Simulation summary

[r2SCAN meta-GGA] cubic Al6Cd4O12Te in I-43m: mean atomic volume = 15.7 Å^3/atom